crystal, space group, theory, formation energy [eV per atom]
Tl₃Ga₃SSe₅, "Cm, monoclinic", rVV10, -0.34
Ga3BNAs3, Cm, HSE, -0.11
Pd₃MgO₆, "Cmmm, orthorhombic", GGA-PBEsol, -1.00
BaCu₂HfSe₄, "I222, orthorhombic", rMS-RPBEl, -0.96